Calculated properties

Compound & Symmetry & Case & Theory & Remark & Result \\
\hline
amorphous SiO$_2$ with 4.1 OH per 100 Å² of surface & - & reaction O-[C8H11O2Si]* + Hf(NMe2)4 → O-Hf(NMe2)3* + [C8H11O2Si]NMe2 (Hf(NMe2)4 = tetrakis(dimethylamido)hafnium) at a full inhibitor layer of trimethoxy(phenyl)silane (bound by SiPh(OMe)3 + H* → SiC8H11O2* + CH4O; 2.1 per nm²), surface cell area 1.45 nm², p = 10 Pa & transition-state theory on HSE06-D3(BJ)//r2SCAN+rVV10 & not checked against measurements; one patch of a glass that a learned potential made; the slab has a lower form; with estimated vibrations & log10 of the rate constant of the reaction from the adsorbed state in s⁻¹ (250 °C) -9.5 \\
gas-phase reaction AlH3(CO) → AlH3 + CO & - & - & a collision-limit estimate on ωB97M-V//PBE0-D3(BJ) & not checked against measurements & log10 of an upper bound on the high-pressure rate constant in s⁻¹ (200 °C) 11.8; log10 of an upper bound on the high-pressure rate constant in s⁻¹ (300 °C) 12.5; log10 of an upper bound on the high-pressure rate constant in s⁻¹ (400 °C) 13.0 \\
unsupported 8-cation-layer HfO$_2$ ($\bar{1}$01) slab cleaved from the monoclinic P21/c phase & - & biaxial strain ε = +1.5%, bare surfaces & r2SCAN+rVV10 & not checked against measurements; the k-mesh can miss a band edge & ionisation energy (mean of both faces) 6.64 eV; electron affinity (mean of both faces) 1.88 eV; calculated band gap (counting any surface states) 4.8 eV \\
underdense amorphous InGaZnO$_4$ of density 5.53 g/cm³ & - & O atom (neighbours In at 2.05 Å (which has 5 O), In at 2.05 Å (4 O), In at 2.19 Å (6 O); 3.08 Å from the defect) at an O vacancy holding one H (charge 0; as H on metal; the missing O was bonded to 2 In and 1 Zn; nearest metals In at 1.9 Å, In at 2.3 Å, Zn at 2.4 Å, In at 3.2 Å and Zn at 3.3 Å) & HSE06 on r2SCAN geometries & not checked against measurements; a learned potential made the glass; this form is never the stable one in HSE06 & isotropic ¹⁷O hyperfine coupling -34.1 MHz; principal ¹⁷O hyperfine value (smallest in size) -17.4 MHz; principal ¹⁷O hyperfine value (middle in size) -18.5 MHz; principal ¹⁷O hyperfine value (largest in size) -66.3 MHz \\
single K adatom on a free-standing pristine 1T-HfS$_2$ monolayer & - & saddle-point geometry for through-sheet diffusion & r2SCAN+rVV10 & the spin state depends on the k-mesh & Hirshfeld moment of K 0.00 μB; net spin moment 1 μB \\
F on O's site in amorphous In-Ga oxide (In:Ga = 2:1) & - & at an O site originally bonded to Ga at 1.85 Å, In at 2.17 Å, In at 2.18 Å, Ga at 2.23 Å & r²SCAN & a learned potential made the glass; not checked against measurements; one site in one model & transition level below conduction band (+1/-1) -0.99 eV \\
the gas-phase dissociative electron attachment e⁻ + FeF(CO)2 → Fe(CO)2 + F⁻ & - & - & CCSD(T)//ωB97X-D3(BJ) & not checked against measurements; a ground state's spin is unsure; spin-contaminated & thermochemical threshold energy at 0 K 1.55 eV \\
Ge-O hydrolysis step in acidic wet etching of GeO$_2$ (modeled by the Ge(OH)$_3$-OGe(OH)$_3$ cluster) with aqueous H$_3$O⁺ & - & extra explicit waters: 3, etchant: 1 M, mechanism: associative, path: alternative to the lowest found & LC-ωPBE-D3(BJ)/SMD//B3LYP-D4 & this method missed its lab check; probably too high, as the hydronium must stay beside the bond & Gibbs energy barrier at 25 °C (largest rise from the reactants or any minimum reached first) 60.8 kJ/mol \\
ZrO$_2$ (polar orthorhombic Pca2₁) doped with Sc on 6.25% of the cation sublattice and charge-balanced by vacancies on 1.56% of O sites & - & Zr$_{30}$Sc$_2$O$_{63}$ SQS (one configuration), (001) film, in-plane strain +2% biaxial, single domain, long axis labelled 1, polarization axis labelled 3 with its sense taken from the fluorite parent & r²SCAN & not checked against measurements & elastic constant C44 74 GPa; elastic constant C55 54 GPa; elastic constant C66 86 GPa \\
bare (0001)-oriented ruthenium surface & - & N atom (in C6H6N; bonded to H and C, and to Ru of the surface) of the adsorbed product of the step aniline → NHPh* + H* (aniline dissociates at a bond to H), θ = 0.99 nm⁻² & r2SCAN+rVV10 & the product may have lower forms & bond length N-H 1.02 Å; bond length N-C 1.36 Å; bond length N-Ru (to the surface) 2.12 Å; height above the adsorbate-free surface's top heavy atom 2.2 Å \\
Ni(dmap) adsorbed on Si-terminated NiSi2(111) & - & dmap: 1-dimethylamino-2-propoxide & optB88-vdW//rev-vdW-DF2 & the same calculation in rev-vdW-DF2 missed its lab check & formation energy (against Ni(s), CH4(g), H2O(g), NH3(g) and H2(g)) 2.05 eV \\
bare (111)-oriented aluminum surface & - & Cl atom (bonded to Al, and to Al of the surface; one of 2 alike) of intact adsorbed AlCl3, θ = 0.91 nm⁻² & PBEsol ΔSCF on r2SCAN+rVV10 geometries & not checked against measurements & core-level Cl 2p3/2 binding-energy shift (relative to Cl bonded to Al in gaseous AlCl3, after adding the adsorbate-free surface's work function) -3.11 eV \\
amorphous Al$_2$O$_3$ with 7.2 OH per 100 Å² of surface & - & reaction [C2H5O]* + Mo(CO)6 → [C2H5O]Mo(CO)5* + CO at a full inhibitor layer of ethanol (bound by EtOH + OH* → C2H5O* + H2O; 5.4 per nm²), less one molecule per cell,, surface cell area 1.11 nm², p = 10 Pa & transition-state theory on ωB97M-V//r2SCAN+rVV10 & not checked against measurements; one patch of a glass that a learned potential made; the slab has a lower form; with estimated vibrations & Arrhenius activation energy of the reaction from the adsorbed state (250 °C) 1.72 eV; log10 of the rate constant of the reaction from the adsorbed state in s⁻¹ (250 °C) -3.5; log10 of the reverse rate constant in s⁻¹ (250 °C) 7.2; log10 of the reaction probability per collision (250 °C) -14.1 \\
the reaction AlH2F* → AlHF* + H* on Al-terminated Al3Ta(110) & - & - & harmonic transition-state theory on r2SCAN+rVV10//rev-vdW-DF2 & the same calculation in rev-vdW-DF2 missed its lab check on barriers & log10 of the forward rate constant in s⁻¹ (200 °C) 6.0; log10 of the forward rate constant in s⁻¹ (300 °C) 7.4; log10 of the forward rate constant in s⁻¹ (400 °C) 8.4; log10 of the reaction probability per collision from the gas (300 °C) 0.0 \\
ordered PbZr$_{0.5}$Ti$_{0.5}$O$_3$ & R3m & Ce replacing Pb, Wyckoff 3a site, 9-fold coordinated by O, mean neighbour distance 2.77 Å & r²SCAN & - & Bader charge of the Ce atom (defect charge +2) 2.40 e; Bader charge of the Ce atom (defect charge +1) 2.17 e \\
interstitial F in amorphous In-Ga-Zn oxide (In:Ga:Zn = 2:2:1) & - & at a site where it rests at charge -1 as a fluoride ion, with F bonded to In at 2.13 Å, In at 2.14 Å, Fermi level at the conduction band minimum, against ½F2 & r²SCAN & a learned potential made the glass; not checked against measurements; one site in one model & formation energy (charge -1) -3.26 eV \\